FeSi-type RuSi (P213), interstitial K
functional: r2SCAN meta-GGA
remark: the guest may have taken a host atom's site
shortest K–Ru bond length, q = +1: 2.42 Å
shortest K–Ru bond length, q = 0: 2.42 Å